Simulation summary

Q: What does PBEsol give for the band of the Si-O stretch of OH bonded to Si (mixed with the bend of OH bonded to Si; motion of the slab's own bonds; the lower in wavenumber of 2 such; one mode per cell) at the reacting site after the step O-HfCl3* + H2O2 → O-HfCl2(OOH)* + HCl (earlier: HfCl4 binds at O-H and loses Cl as HCl) on OH-terminated α-cristobalite SiO₂(101) with 4.9 single Si-OH groups per nm² (cell area 1.6 nm²) (remark: not checked against measurements; the product may have lower forms; rough, from few k-points)?
A: The infrared intensity per cell, sum of the two in-plane polarizations is 89 km/mol.

Q: What does rev-vdW-DF2 give for the band of the O-H stretch of OH bonded to two Zn (mixed with the O-H stretch of OH bonded to Ga and In; one mode per cell) at the reacting site after the step O-H* + O-SiH3* → (O)2SiH2* + H2 (earlier: SiH3(NiPr2) binds at O-H and loses NiPr2 as HNiPr2) on amorphous InGaZnO4 with 6.9 OH per nm² (1.2 nm² cell) (remark: not checked against measurements; one small patch, and a learned potential made the glass; the product may have lower forms)?
A: The infrared intensity per cell for polarization perpendicular to the surface is 25 km/mol.

Q: What does r²SCAN+rVV10 give for the band of the N-H stretch of NH bonded to Hf and Si (one mode per cell) at the reacting site after the step N-H* + N-HfCl3* → (N)2HfCl2* + HCl (earlier: HfCl4 binds at N-H and loses Cl as HCl) on β-Si₃N₄(0001) surface terminated with 6.0 NH₂ and 6.0 NH per nm² (cell area 1.5 nm²) (remark: not checked against measurements; the product may have lower forms)?
A: The infrared intensity per cell for polarization perpendicular to the surface is 0.2 km/mol.

Task: estimate the PBEsol result for the band of the O-H stretch of OH bonded to two Hf (one mode per cell) at the reacting site before the step O-H* + O-HfCl3* → (O)2HfCl2* + HCl (earlier: HfCl4 binds at O-H and loses Cl as HCl; one surface proton had also moved) on hydroxylated monoclinic HfO2(001), with 7.6 bridging OH per nm² (1.1 nm² cell) (remark: not checked against measurements).
Answer: infrared intensity per cell for polarization perpendicular to the surface 30 km/mol

Task: estimate the rev-vdW-DF2 result for the band of the wag of CH2 bonded to C and three Ru (2 modes per cell) at the reacting site after the step ZnEt* → Zn* + Et* (earlier: ZnEt2 dissociates at its bond to Et) on bare Ru(0001) (1.0 nm² cell) (remark: not checked against measurements; the product may have lower forms).
Answer: infrared intensity per cell for polarization perpendicular to the surface 0.9 km/mol

Task: estimate the r²SCAN+rVV10 result for the band of the Si-O stretch of OH bonded to Si (mixed with the motion of the slab's own bonds; the lower in wavenumber of 2 such; 7 modes per cell) at the reacting site before the step O-H* + HfCl4 → O-HfCl3* + HCl on silicon (111) surface terminated with one OH group per outermost atom (cell area 1.2 nm²) (remark: not checked against measurements; an idealized termination).
Answer: infrared intensity per cell for polarization perpendicular to the surface 0.7 km/mol

Q: What does rev-vdW-DF2 give for the band of the symmetric Ru-C stretch of CH2 bonded to C and Ru (one mode per cell) at the reacting site after the step Ru(dmbd)(CO)3 → Ru(dmbd)(CO)2* + CO* (dmbd = 2,3-dimethylbutadiene) on pristine Mo(110) (cell area 1.1 nm²) (remark: not checked against measurements; the product may have lower forms)?
A: The infrared intensity per cell for polarization perpendicular to the surface is 1.6 km/mol.

Task: estimate the rev-vdW-DF2 result for the band of the antisymmetric Mo-F stretch of F bonded to Mo and Rh (the lower in wavenumber of 2 such; one mode per cell) at the reacting site after the step MoF6 → MoF5* + F* on pristine Rh(111) (cell area 1.0 nm²) (remark: not checked against measurements; the product may have lower forms).
Answer: infrared intensity per cell for polarization perpendicular to the surface 0.0 km/mol

Q: What does rev-vdW-DF2 give for the band of the Hf-Cl stretch of Cl bonded to Hf (one mode per cell) at the reacting site after the step O-HfCl3* + H2O → O-HfCl2(OH)* + HCl (earlier: HfCl4 binds at O-H and loses Cl as HCl) on hydroxylated m-ZrO₂(-111) with 4.5 bridging OH/nm² (cell area 1.3 nm²) (remark: not checked against measurements; the product may have lower forms; less sure, as it couples to atoms that were held)?
A: The infrared intensity per cell for polarization perpendicular to the surface is 13 km/mol.

Q: What does r²SCAN+rVV10 give for the band of the antisymmetric Mo-O stretch of O bonded to La and Mo (2 modes per cell) at the reacting site after the step MoO2Cl2 → MoO2Cl* + Cl* on bare hexagonal La₂O₃(0001) (cell area 1.2 nm²) (remark: not checked against measurements; the product may have lower forms)?
A: The infrared intensity per cell for polarization perpendicular to the surface is 0.9 km/mol.